Calculated properties

Crystal; Symmetry; Case; Functional; Theoretical band gap Eg [eV]; experiment
ordered Hf0.5Ti0.5O2; No. 11; biaxial ε∥ = +2.4%, (010) plane; HSE06 hybrid DFT; 4.87; Hf0.5Ti0.5O2 (orthorhombic, Pbcn): optical gap 3.42 eV (film, annealed, indirect allowed transition, XPS Hf:Ti 0.38:0.62, optical absorption)
Ti2CdSi; No. 47; -; PBE+rVV10L; 0.00; -
rock salt lithium hydride; -; -; r2SCAN meta-GGA; 3.64; -
BiSbSeTe2; No. 11; under uniaxial strain of -2.4% in the [100] direction; DFT-LDA; 0.00; -
KLaZr2O6; No. 38; -; r2SCAN meta-GGA; 3.78; -
Nb4MoN5; R-3m; at 5 GPa; DFT (PBEsol); 0.00; -
In3P2As; No. 156; biaxial ε∥ = -2%, (0001) plane; PBE0; 1.80; -
SnO2; P6222; -; HSE06@PBE; 3.46; SnO2 (P42/mnm): band gap 3.5 eV (n-type electrode)
YScSi2O7; C2; +1% biaxial strain in the (010) plane; rSCAN; 5.31; -
InGaAl2O6; No. 146; -; revPBE; 3.09; -
indium orthoniobate; No. 65; biaxial ε∥ = +1.2%, (010) plane; DFT (PBEsol); 1.95; -
Cd2SSe; P4/mmm; -0.8% uniaxial strain along [001]; HSEsol; 0.37; -
ScLuO3; No. 156; -; PW91; 3.59; -
Pb2ZnSTe2; No. 156; -; HSEsol; 1.46; -
Ba2ZrGeO6; No. 38; in the Pb2ZrGeO6 lattice; optB86b-vdW; 2.79; -
Fe3NiSi8; No. 47; -; DFT (PBEsol); 0.00; -